First-principles data

RPBE//rev-vdW-DF2 gives the reaction Co(tmeda)* → Co* + tmeda* on Si-terminated CoSi2(111) (tmeda: tetramethylethylenediamine) (remark: this method puts whole depositions too far uphill) a ΔE_rxn (species adsorbed separately) of 0.24 eV.